First-principles data

PBEsol0 predicts that LaCuOSe (P4/nmm) (-0.5% biaxial strain in the (110) plane) has a theoretical band gap of 3.34 eV. When unstrained LaCuOSe (ZrCuSiAs type, P4/nmm) is measured, the band gap is 2.8 eV.

r2SCANh gives Cd2Zn3S3Se2 (No. 160) (under uniaxial strain of +3% in the [0001] direction) a theoretical band gap of 2.15 eV.